First-principles data

Task: estimate the r2SCAN meta-GGA result for hexagonal Al₃AuIn₃Ge₂ in P6̄2m (-1.2% biaxial strain in the (10-10) plane).
Answer: lattice parameter c 4.209 Å, crystallographic density Dx 7.148 g/cm3, average nearest-neighbour interatomic distance 2.732 Å, shortest In nearest-neighbour distance 2.834 Å, maximum first-shell bond length around indium 3.731 Å and lattice strain Δd/d0 of the (101̄0) planes 1.583 %